Simulation summary

crystal	case	functional	remark	¹⁷O quadrupole coupling constant (C_Q) [MHz]
a-InGaZnO4 (cooling rate 3 K/ps)	O atom (bonded to 1 In, 1 Ga and 1 Zn; 2.79 Å from the defect) at an O vacancy holding one H (charge +1; as H on metal; the missing O was bonded to 1 In, 1 Ga and 2 Zn; nearest metals Ga at 1.9 Å, Zn at 2.1 Å, Zn at 2.5 Å, In at 2.6 Å and Ga at 3.5 Å)	LAK on r2SCAN geometries	such values missed their lab check; a learned potential made the glass	4.92